Ni2O3Pb (Cmmm, No. 65), pressure: 6 GPa by DFT-r2SCAN → longest distance from Ni to its first shell of neighbours 1.880 Å, change in volume -5.673 %
Mn7FeNi8 (Fmmm), +1% uniaxial strain along [100] by DFT-PBE → longest distance from Ni to its first shell of neighbours 3.057 Å, mean transverse strain -0.460 %
Ni3Sn4 (C2/m, No. 12), biaxially strained by -0.5% in the (001) plane by DFT-PBEsol → longest distance from Ni to its first shell of neighbours 2.728 Å, strain normal to the (001) plane 0.448 %
NiPt3Si4 (Pm, No. 6), biaxially strained by +1.2% in the (001) plane by DFT-PBE → longest distance from Ni to its first shell of neighbours 2.867 Å, strain normal to the (001) plane -1.177 %
IrNiRu2 (P2/m, No. 10), pressure: 5 GPa by DFT-PBEsol → longest distance from Ni to its first shell of neighbours 2.641 Å, change in volume -1.475 %
CoNi3Pt4Si8 (Pm, No. 6), +0.8% [001] uniaxial strain by DFT-PBE (remark: doubtful: the result may have an error that comes from the set-up or the analysis) → longest distance from Ni to its first shell of neighbours 2.783 Å
CoNiRu2Si8 (Cm, No. 8), -2% [001] uniaxial strain by DFT-r2SCAN → longest distance from Ni to its first shell of neighbours 2.386 Å, mean transverse strain 0.739 %
NiPS3 (C2/m, No. 12), biaxially strained by -1% in the (001) plane by PBE+D3(BJ) → longest distance from Ni to its first shell of neighbours 2.398 Å, strain normal to the (001) plane 0.427 %
TiNiSi2 (Pmn21), +1.6% biaxial strain in the (001) plane by DFT-PBEsol → longest distance from Ni to its first shell of neighbours 2.514 Å, strain normal to the (001) plane -1.008 %
Ge2NiPd (Pmn2_1, No. 31), +3% [010] uniaxial strain by DFT-PBE → longest distance from Ni to its first shell of neighbours 3.077 Å
Ni3Sn2Zn3 (Pmm2, No. 25), -1% [001] uniaxial strain by DFT-PBE → longest distance from Ni to its first shell of neighbours 3.189 Å, mean transverse strain 0.387 %
PdNi3Ge4 (Pm), at 3 GPa by DFT-PBE → longest distance from Ni to its first shell of neighbours 2.865 Å, change in volume -2.164 %
CoNiGe2 (Pmc21), +1% biaxial strain in the (100) plane by DFT-PBE → longest distance from Ni to its first shell of neighbours 2.893 Å, strain normal to the (100) plane -1.586 %
Co3NiSi8 (Cmmm, No. 65), pressure: 8 GPa by DFT-PBE → longest distance from Ni to its first shell of neighbours 2.319 Å, change in volume -4.083 %
In2Ni3Sb2 (C2/m, No. 12), biaxially strained by +1.5% in the (001) plane by DFT-r2SCAN → longest distance from Ni to its first shell of neighbours 2.971 Å, strain normal to the (001) plane -1.354 %
marcasite-type NiSb2 by DFT-PBE → longest distance from Ni to its first shell of neighbours 2.595 Å